First-principles data

When PbCdSeTe [R3m, No. 160] (+1.6% uniaxial strain along [0001]) is calculated with AM05, the volume is 28.0 Å³ per atom. When ordered Sc₀.₅Ga₀.₅N [P4/mmm, No. 123] (-2.4% uniaxial strain along [100]) is calculated with GGA-PBEsol, the computed band gap E_g is 0.00 eV. We ran GGA-PBE on BaSrMoWO₈ [I4̄, No. 82] and found that its hole eff. mass (directional harmonic avg.) is 2.776 m0. We ran GGA-PBE on CoCu [Pm-3m] (at 10 GPa) (remark: doubtful: it includes the strain energy of another functional's geometry) and found that its enthalpy difference with respect to the Cmmm structure is 76.69 meV atom⁻¹. When rock salt YSe [Fm3̄m, No. 225] (at 1 GPa) is calculated with GGA-PBEsol, the computed band gap E_g is 0.00 eV. When YSe (Fm-3m) at ambient pressure is measured, the band gap is 0 eV (a metal, no gap). We ran rev-vdW-DF2 on WMo₃Se₂Te₆ [P3m1, No. 156] and found that its volume is 24.1 Å³ per atom. When rutile VO₂ (+1.2% biaxial strain in the (001) plane) is calculated with GGA-PBE, the N(E) within ~0.2 eV of E_F is 0.527 states/eV per atom, the electron spin polarization in an energy window around E_F is 94.63 %, the largest on-site spin moment is 0.840 μ_B, the E_strain is 3.494 meV atom⁻¹ and the average in-plane normal stress (+ tensile, − compressive) is 4.664 GPa. When Pb₈S₆SeTe [R3̄m, No. 166] is calculated with GGA-PBE (remark: doubtful), the conduction-band effective mass is 0.15 m0.